Simulation summary

## LiLuZnWO₆ (P2₁, No. 4)
r2SCANh results
computed band gap: 4.59 eV

## MnAu₆Zn (C2/m, No. 12)
r²SCAN results
mass density: 16.08 g/cm^3
E_hull (compound itself excluded from the hull): 12 meV atom⁻¹
cohesion energy: 3.34 eV per atom
DOS(EF): 0.27 per eV per atom

## BiScSe₃ (P6₃/mmc, No. 194)
r2SCAN+rVV10 results
volume: 28.6 Å^3/atom

## Fe₂Co₂B (Amm2, No. 38)
r²SCAN results
mass density: 7.91 g/cm^3
E_hull (compound itself excluded from the hull): 71 meV atom⁻¹
cohesion energy: 5.17 eV per atom
DOS(EF): 0.39 per eV per atom